layered hexagonal (held flat) AlN with Zn on 4.17% of the cation sites and Si on 4.17% of the cation sites, stress-free, one quasi-random Al44Zn2Si2N48 cell
functional: HSE06 on r2SCAN+rVV10 geometries
remark: not checked against measurements
total energy relative to the wurtzite structure: 246.7 meV per formula unit

amorphous Hf2Si2O5N2, reaction Hf-N + HF → Hf-F + H-N of one molecule with one Hf-N bond, at one 2 Å bond picked as typical, with the attacked Hf bonded to 5 O and 1 N, and the leaving N to 2 Si and 1 Hf at angles of 100° and 139° to the bond
functional: PBE0-D3(BJ) on r2SCAN+rVV10 geometries
remark: a learned potential made the glass
calculated HOMO–LUMO gap at Γ of the initial molecule-free cell: 5.32 eV